DFT results

Within optB88-vdW//r2SCAN+rVV10, the reaction [C4H9S]* + Ru(tmm)(CO)3 → [C4H9S]Ru(tmm)(CO)2* + CO (Ru(tmm)(CO)3 = tricarbonyl(trimethylenemethane)ruthenium) at a full inhibitor layer of butanethiol (bound by BuSH + OH* → C4H9S* + H2O; 5.7 per nm²) on wurtzite CoO(0001) with 5.7 bridging OH per nm² (a model of native cobalt oxide) (1.40 nm² supercell) (remark: not checked against measurements; from a constrained structure, not a true saddle; this method nearly closes the oxide's gap) is found to have a transition-state energy (relative to the separated reactants) of 6.12 eV and an activation barrier (from the adsorbed state) of 6.62 eV.
Within rev-vdW-DF2//r2SCAN+rVV10, the reaction O-H* + Hf(NMe2)4 → O-Hf(NMe2)3* + HNMe2 (Hf(NMe2)4 = tetrakis(dimethylamido)hafnium) at a full inhibitor layer of (dimethylamino)trimethylsilane (bound by SiMe3(NMe2) + H* → SiC3H9* + C2H7N; 2.8 per nm²) on hydroxylated wurtzite ZnO(0001), with 5.6 bridging OH per nm² (1.44 nm² cell) (remark: not checked against measurements; the polar slab has an unscreened field) is found to have a transition-state energy (relative to the separated reactants) of 2.82 eV, an activation barrier (from the adsorbed state) of 3.32 eV, a shift of the transition-state energy by the inhibitor (inhibited less uninhibited surface, each at its best site) of 5.32 eV, a reaction energy (from the separated reactants to the adsorbed products) of 2.07 eV and a reaction energy (from the separated reactants to the separated products) of 1.21 eV.
The reaction Ru(chd)(CO)3 → Ru(CO)3* + chd* (Ru(chd)(CO)3 = tricarbonyl(1,3-cyclohexadiene)ruthenium) at a full inhibitor layer of acetylacetone (enol) (bound by Hacac → C5H7O2* + ½ H2; 2.7 per nm²) on clean Cu(111) (1.48 nm² supercell) was studied in optB88-vdW//r2SCAN+rVV10 (remark: not checked against measurements; from a constrained structure, not a true saddle; the inhibitors move aside, over an unknown barrier), where its transition-state energy (relative to the separated reactants) equals 0.38 eV, its activation barrier (from the adsorbed state) equals 0.87 eV and its shift of the transition-state energy by the inhibitor (inhibited less uninhibited surface, each at its best site) equals 1.00 eV.
The reaction [C4H9S]* + WOCl4 → Cl* + [C4H9S]WOCl3 at a full inhibitor layer of butanethiol (bound by BuSH → C4H9S* + ½ H2; 6.1 per nm²) on bare W(110) (1.48 nm² cell) was studied in optB88-vdW//r2SCAN+rVV10 (remark: not checked against measurements; from a constrained structure, not a true saddle; the top may be a constrained point on the way into the layer), where its transition-state energy (relative to the separated reactants) equals 3.07 eV.
The reaction O-H* + Ru(tmm)(CO)3 → O-Ru(CO)3(tmm·H)* (Ru(tmm)(CO)3 = tricarbonyl(trimethylenemethane)ruthenium) at a full inhibitor layer of aniline (bound by aniline + OH* → C6H6N* + H2O; 2.7 per nm²), less one molecule per cell, on OH-terminated a-MoO₃ (4.1 OH/nm²) as a model for molybdenum native oxide (1.46 nm² supercell) was studied in HSE06-D3(BJ)//r2SCAN+rVV10 (remark: not checked against measurements; from a constrained structure, not a true saddle; one patch of a glass that a learned potential made), where its transition-state energy (relative to the separated reactants) equals 0.22 eV, its activation barrier (from the adsorbed state) equals 1.32 eV and its shift of the transition-state energy by the inhibitor (inhibited less uninhibited surface, each at its best site) equals 0.24 eV.
The reaction MoO2(acac)2 → C10H13MoO6* + H* (by C-H scission, on the surface's metal atoms; MoO2(acac)2 = bis(acetylacetonato)dioxomolybdenum) on clean (100) surface of TiN (1.78 nm² supercell) was studied in optB88-vdW//r2SCAN+rVV10 (remark: r2SCAN+rVV10 missed its lab check on barriers; crowded by its periodic images), where its transition-state energy (relative to the separated reactants) equals -3.83 eV.
The reaction O-[C3H9Si]* + Ir(MeCp)(chd) → O-Ir(chd)* + [C3H9Si]MeCp (Ir(MeCp)(chd) = (1,3-cyclohexadiene)(methylcyclopentadienyl)iridium) at a full inhibitor layer of (dimethylamino)trimethylsilane (bound by SiMe3(NMe2) + H* → SiC3H9* + C2H7N; 2.8 per nm²), less one molecule per cell, on amorphous SiO₂ with 4.1×10¹⁴ OH/cm² (1.45 nm² supercell) was studied in optB88-vdW//r2SCAN+rVV10 (remark: not checked against measurements; from a constrained structure, not a true saddle; one patch of a glass that a learned potential made; the slab has a lower form), where its transition-state energy (relative to the separated reactants) equals 2.48 eV and its activation barrier (from the adsorbed state) equals 3.41 eV.
Within rev-vdW-DF2//r2SCAN+rVV10, the reaction O-[C6H15Si]* + HfCl4 → O-HfCl3* + [C6H15Si]Cl at a full inhibitor layer of butyl(dimethylamino)dimethylsilane (bound by SiMe2(nBu)(NMe2) + H* → SiC6H15* + C2H7N; 2.5 per nm²) on amorphous HfO₂ with 6.7×10¹⁴ OH/cm² (1.19 nm² supercell) (remark: not checked against measurements; one patch of a glass that a learned potential made) is found to have a transition-state energy (relative to the separated reactants) of 1.65 eV, an activation barrier (from the adsorbed state) of 2.12 eV, a reaction energy (from the separated reactants to the adsorbed products) of -0.43 eV and a reaction energy (from the separated reactants to the separated products) of -0.17 eV.
The reaction MoF6 → MoF4* + F* + F* at a full inhibitor layer of butanethiol (bound by BuSH → C4H9S* + ½ H2; 5.9 per nm²) on bare Mo(110) (1.54 nm² cell) was studied in r2SCAN+rVV10 (remark: not checked against measurements; the inhibitors move aside, over an unknown barrier; the top may be a constrained point on the way into the layer), where its transition-state energy (relative to the separated reactants) equals -0.25 eV.
The reaction O-[C3H9Si]* + Hf(NMe2)4 → O-Hf(NMe2)3* + [C3H9Si]NMe2 (Hf(NMe2)4 = tetrakis(dimethylamido)hafnium) at a full inhibitor layer of (dimethylamino)trimethylsilane (bound by SiMe3(NMe2) + H* → SiC3H9* + C2H7N; 3.3 per nm²) on Si₀.₅Ge₀.₅(100) carrying OH on the Si and H on the Ge of each dimer, alternately on either side of the row (1.22 nm² supercell) was studied in r2SCAN+rVV10 (remark: not checked against measurements; from a constrained structure, not a true saddle; one random arrangement of the alloy), where its transition-state energy (relative to the separated reactants) equals 2.54 eV and its activation barrier (from the adsorbed state) equals 3.16 eV.
Within r2SCAN+rVV10, the reaction Ru(tmm)(CO)3 → Ru(tmm)(CO)3* (between the inhibitors; Ru(tmm)(CO)3 = tricarbonyl(trimethylenemethane)ruthenium) at a full inhibitor layer of acetone (bound by acetone → C3H5O* + ½ H2; 4.4 per nm²), less one molecule per cell, on clean Ru(0001) (1.57 nm² supercell) (remark: not checked against measurements; a lower path may exist; the inhibitors move aside, over an unknown barrier; the top may be a constrained point on the way into the layer) is found to have a transition-state energy (relative to the separated reactants) of -0.03 eV and an activation barrier (from the adsorbed state) of 0.66 eV.
Within rev-vdW-DF2//r2SCAN+rVV10, the reaction [C4H9S]* + CoCp(CO)2 → [C4H9S]Co(C5H5)(CO)* + CO (CoCp(CO)2 = dicarbonyl(cyclopentadienyl)cobalt) at a full inhibitor layer of butanethiol (bound by BuSH → C4H9S* + ½ H2; 6.1 per nm²) on clean Co(0001) (1.47 nm² supercell) (remark: not checked against measurements; from a constrained structure, not a true saddle) is found to have a transition-state energy (relative to the separated reactants) of 4.41 eV and an activation barrier (from the adsorbed state) of 4.71 eV.